Simulation summary

| Crystal | System | Functional | Remark | Result |
|---|---|---|---|---|
| non-crystalline InGaZnO4 formed by cooling at 3 kelvin per picosecond | O atom (bonded to 1 In and 2 Ga; 3.81 Å from the defect) at interstitial H (charge -1; as a hydroxyl; nearest metals Ga at 2.3 Å, Ga at 2.5 Å, In at 2.7 Å, In at 2.9 Å and Ga at 2.9 Å) | LAK on r2SCAN geometries | such values missed their lab check; a learned potential made the glass; it may ionize in a larger cell; metals trap two of the electrons, and in HSE06 such forms are almost never as stable as charge +1; includes a lasting rearrangement of the glass | quadrupole coupling C_Q of ¹⁷O 5.39 MHz |
| amorphous In-Zn mixed oxide with a molar In-to-Zn ratio of 1:5 | O atom (bonded to 1 In and 3 Zn; 3.29 Å from the defect) at an O vacancy (charge 0; the missing O was bonded to 4 Zn; nearest metals Zn at 1.5 Å, Zn at 1.8 Å, Zn at 2.0 Å, Zn at 2.4 Å and Zn at 3.2 Å) | HSE06 on r2SCAN geometries | such values missed their lab check; a learned potential made the glass | quadrupole coupling C_Q of ¹⁷O -3.01 MHz |
| amorphous In-Ga-Zn oxide (In:Ga:Zn = 2:2:1) | O atom (bonded to 1 In and 2 Ga; to 1 In and 3 Ga without the defect; 2.80 Å from the defect) at interstitial H (charge +1; as a hydroxyl; nearest metals Ga at 2.4 Å, Zn at 2.5 Å, Ga at 2.5 Å, Ga at 2.8 Å and In at 2.9 Å) | r2SCAN | such values missed their lab check; a learned potential made the glass; includes a lasting rearrangement of the glass | quadrupole coupling C_Q of ¹⁷O 5.96 MHz; field-gradient asymmetry η 0.36 |